DFT results

GGA-PBE gives ordered Sc$_{0.5}$In$_{0.25}$Al$_{0.25}$N (space group Cm) (at 10 GPa) a distance from N to its farthest first-shell neighbor of 2.322 Å and a (V − V$_{0}$)/V$_{0}$ of -4.582 %. GGA-PBE predicts that ordered Ga$_{0.5}$Al$_{0.5}$N (space group Cm) (biaxial ε$_{∥}$ = -1.2%, (100) plane) has a distance from N to its farthest first-shell neighbor of 1.968 Å and a relative change in the (100) interplanar spacing of 0.580 %. GGA-PBEsol gives ordered Ge$_{1.5}$Si$_{1.5}$N$_{4}$ (space group Cc) (biaxial ε$_{∥}$ = -1%, (100) plane) a distance from N to its farthest first-shell neighbor of 1.854 Å and a relative change in the (100) interplanar spacing of 0.672 %. GGA-PBE gives GeSi$_{2}$N$_{4}$ (space group Pm) (biaxial ε$_{∥}$ = -1.2%, (100) plane) a distance from N to its farthest first-shell neighbor of 1.841 Å and a relative change in the (100) interplanar spacing of 0.912 %. GGA-PBEsol predicts that B$_{4}$N$_{3}$P (space group Pmm2) has a distance from N to its farthest first-shell neighbor of 1.648 Å. GGA-PBE gives Sc5AlN6 (space group C2/m) (+2% biaxial strain in the (001) plane) a distance from N to its farthest first-shell neighbor of 2.357 Å and a relative change in the (001) interplanar spacing of -0.817 %. r²SCAN gives Al$_{2}$In$_{2}$N$_{3}$P (space group Pmm2) (biaxial ε$_{∥}$ = +2.25%, (001) plane) a distance from N to its farthest first-shell neighbor of 2.201 Å and a relative change in the (001) interplanar spacing of -3.129 %. GGA-PBEsol predicts that the zirconium niobium nitride Zr$_{3}$NbN$_{4}$ (space group Cmmm) has a distance from N to its farthest first-shell neighbor of 2.265 Å. GGA-PBE predicts that Sc2GaAlN4 (space group Cm) (-4.5% biaxial strain in the (001) plane) has a distance from N to its farthest first-shell neighbor of 2.831 Å and a relative change in the (001) interplanar spacing of 7.539 %. GGA-PBEsol predicts that YSc3AlInN6 (space group Pmm2) (-0.8% uniaxial strain along [100]) has a distance from N to its farthest first-shell neighbor of 2.331 Å and a mean lateral strain ε$_{lat}$ of 0.172 %. GGA-PBEsol predicts that ordered In$_{0.5}$Ga$_{0.5}$N (space group Cm) (ε_[010] = -1.5%, uniaxial) has a distance from N to its farthest first-shell neighbor of 2.174 Å and a mean lateral strain ε$_{lat}$ of 0.405 %. GGA-PBEsol predicts that Ti2HfCN2 (space group Immm) (-1.6% biaxial strain in the (100) plane) has a distance from N to its farthest first-shell neighbor of 2.184 Å and a relative change in the (100) interplanar spacing of 0.925 %. GGA-PBE predicts that the zirconium titanium nitride ZrTiN (space group Cmmm) (ε_[010] = +1%, uniaxial) has a distance from N to its farthest first-shell neighbor of 2.265 Å and a mean lateral strain ε$_{lat}$ of -0.234 %. GGA-PBEsol gives V4Co4N (space group Imm2) (-3% uniaxial strain along [010]) a distance from N to its farthest first-shell neighbor of 1.937 Å and a mean lateral strain ε$_{lat}$ of 1.308 %. rev-vdW-DF2 gives BN (space group Fmm2) (at 2 GPa) a distance from N to its farthest first-shell neighbor of 1.447 Å and a (V − V$_{0}$)/V$_{0}$ of -4.610 %. GGA-PBEsol predicts that ordered Hf$_{0.5}$Ti$_{1.5}$N (space group Amm2) (biaxial ε$_{∥}$ = +1%, (010) plane) has a distance from N to its farthest first-shell neighbor of 2.214 Å and a relative change in the (010) interplanar spacing of -0.529 %.